First-principles data

Ta2NbSi6 (space group C222), +2.4% biaxial strain in the (001) plane
functional: PBEsol
theoretical VBM–CBM gap: 0.00 eV

Al2CO (space group P-6m2, #187)
functional: r2SCAN
V/N: 10.4 Å3/atom